monoclinic Ca3Pd4Sn2 [No. 12], gallium incorporated on the tin sublattice, 1 in 8; r²SCAN; electronic DOS in a window of about ±0.4 eV centered on the Fermi energy: 0.425 states/eV per atom